DFT results

Slack's formula on r2SCAN+U's elastic constants gives HfV<sub>2</sub>O<sub>6</sub> [C2/m, #12] a lattice thermal conductivity at room temperature from the Slack model of 4.32 W/(m·K).